Calculated properties

Formula  Case  Theory  Remark  Transition-state destabilization relative to the clean surface, both energies referenced to the gas (positive = less stable) [eV]
Ir(acac)3* → Ir(acac)2* + acac* on Zn-precovered Ir(111) (15.5 Zn/nm²)  1.61 nm² cell, acac: acetylacetonate  optB88-vdW//rev-vdW-DF2  the same calculation in rev-vdW-DF2 missed its lab check on clean surfaces' barriers; the clean surface was searched harder than the layer; it binds differently on the clean surface; the clean surface's value is doubtful  2.18
NH3* → NH2* + H* on Rh(111) with 2.5 Me-amd per nm²  1.57 nm² cell, Me-amd: N,N'-dimethylacetamidinate  rev-vdW-DF2  this method missed its lab check on clean surfaces' barriers; the clean surface's cell may differ in width  0.18
reaction Ru(Me-amd)2(CO)2* → Ru(Me-amd)(CO)2* + Me-amd* on Al-terminated RuAl(100) precovered with 1.9 Me-amd per nm²  1.61 nm² cell, Me-amd: N,N'-dimethylacetamidinate  rev-vdW-DF2  this method missed its lab check on clean surfaces' barriers; the clean surface was searched harder than the layer; DFT didn't follow the whole path; the clean surface's value is doubtful  -0.09
H loss from adsorbed SiH3CH3 to give SiH2CH3* and H* on the Co/Si termination of CoSi(100) after preadsorption of 8.5 Cl atoms nm⁻²  slab cell with a surface area of 1.17 nm²  r²SCAN+rVV10//rev-vdW-DF2  the same calculation in rev-vdW-DF2 missed its lab check on clean surfaces' barriers; the surface itself rearranges; the energy of spin polarization is rev-vdW-DF2's; the slab's lower magnetic state isn't used; it binds differently on the clean surface  1.86
reaction Ru(C2H5)Cp(CO)2* → Ru(CH3CH)Cp(CO)2* + H* on Ru(10-15) precovered with 8.9 O per nm²  slab cell with a surface area of 1.69 nm²  rev-vdW-DF2  this method missed its lab check on clean surfaces' barriers; the layer has a lower arrangement that the search missed; the layer rearranges into a higher form than its reference, and a lower one may exist; the search may have missed a lower arrangement of the layer; it binds differently on the clean surface  1.78
HI* → H* + I* on CO-precovered Mo(110) (12.5 CO/nm²)  slab cell with a surface area of 1.12 nm²  optB88-vdW//rev-vdW-DF2  the same calculation in rev-vdW-DF2 missed its lab check on clean surfaces' barriers; the clean surface was searched harder than the layer; the saddle is mainly another motion than the bond's breaking; it binds differently on the clean surface; the clean surface's value is doubtful  1.57
reaction Ni(dmap)2* → Ni(dmap)* + dmap* on Ni/Si-terminated NiSi(111) precovered with 3.9 CH3 per nm²  1.54 nm² cell, dmap: 1-dimethylamino-2-propoxide  rev-vdW-DF2  this method missed its lab check on clean surfaces' barriers; the barrier may be far too high, as the path may not begin at the reactant's lowest pose; the saddle has no imaginary mode on a rigid slab; the layer rearranges into a higher form than its reference, and a lower one may exist; the clean surface was searched harder than the layer; DFT didn't follow the whole path  3.95
reaction Ni(CH2CHCH2)(Cp)* → Ni(Cp)* + CH2CHCH2* on Ni-terminated δ-Ni2Si(100) (axes b < a < c) precovered with 2.9 N(CH3)2 per nm²  slab cell with a surface area of 1.05 nm²  rev-vdW-DF2  this method missed its lab check on clean surfaces' barriers; the surface itself rearranges; the layer rearranges into a higher form than its reference, and a lower one may exist; it binds differently on the clean surface; the clean surface's value is doubtful  2.50